PBEsol run on AgHg2BSe2S2 (Pmn21) finished: volume per atom = 21.8 Å^3/atom
r2SCAN run on In2MnSnS4 (I-42m) finished: volume per atom = 24.9 Å^3/atom